DFT results

r2SCAN predicts that CaPd3Ge2 (C2/m) has a nearest neighbours (Pd–Ge) of 2.44 Å, a nearest neighbours (Ca–Ge) of 3.08 Å and a nearest neighbours (Ca–Pd) of 3.12 Å.

r2SCAN gives AgMgGaF6 (P-31c) a bulk over shear modulus of 3.01, a longitudinal sound speed of 4.35 km/s, a transverse sound speed of 2.08 km/s, a mean sound speed of 2.34 km/s, a Debye temperature of 294 K and a minimum lattice thermal conductivity of 0.84 W/(m K).

r²SCAN+rVV10 gives CsLi3Ca4Br12 (Im-3) an electrons per atom (filled shells, Cs 5p) of 6.0, a band centre from the valence band top (filled shells, Cs 5p) of -6.38 eV, an electrons per atom (filled shells, Br 4p) of 5.8 and a band centre from the valence band top (filled shells, Br 4p) of -1.19 eV.

r2SCAN predicts that Pd6ZnAs (P4/mmm) has a resistivity times mean free path along worst axis of 14.1 ×10⁻¹⁶ Ω m².

r²SCAN+U predicts that Sr3Fe2GeO9 (P-3m1) has a wavelength (dip in reflectance) of 570 nm and a reflectance (dip in reflectance) of 14 %.

HSE06 predicts that NiSeO4·H2O (C2/c) has a sizes of the largest moments within atomic spheres (Ni) of 1.73 μB.

r2SCAN gives LaTa2O6 (C2/m) an electrons per atom (filled shells, O 2p) of 4.8 and a band centre from the Fermi level (filled shells, O 2p) of -5.85 eV.

r²SCAN+U shifted to the HSE06 gap gives BiFe(SeO3)3 (P212121) a refractive index at 589 nm (along a) of 2.04, a refractive index at 589 nm (along b) of 2.09 and a refractive index at 589 nm (along c) of 2.03.